DFT results

bare Cu(111) surface relative to amorphous SiO₂ with 4.1 OH nm⁻², initial uptake of (cyclopentadienyl)tris(dimethylamido)hafnium after the inhibitor acetylacetone (enol) (100 Pa; a full layer wherever it stays), precursor partial pressure 10 Pa by transition-state theory on r²SCAN+rVV10 (no better than guessing on published processes) (remark: this method missed its lab check on sticking probabilities; first steps on ideal surfaces, not a film's selectivity; one patch of a glass that a learned potential made; the slab has a lower form; this approach missed its lab check on selectivity; uptake on Cu(111) is rough) => log10 of the uptake rate ratio of Cu(111) to SiO₂ at 150 °C -14.2, log10 of the uptake rate ratio of Cu(111) to SiO₂ at 250 °C -12.7, log10 of the uptake rate ratio of Cu(111) to SiO₂ at 350 °C -11.7